Calculated properties

a hexagonal Laves phase ZrOs₂(101̄0) slab was studied in DFT-PBE, where its work function equals 3.95 eV. Within PBEsol, AlN: AlN with 1 Ge added, and 1 Al and 2 N removed, in charge state −1, structure 7ed57e is found to have an energy from the start of -0.90 eV.